Within r2SCAN+rVV10, H2 on a GaN(0001) slab with OH on three out of four top Ga atoms and H2O on the others (adsorbed without dissociation, 0.95/nm²) (remark: the slab has an unscreened polarization field; the surface is metastable, as it has a lower form) is found to have a nearest nonbonded approach of adsorbate H to surface H of 2.20 Å and a largest H-H bond length change upon adsorption of 0.005 Å.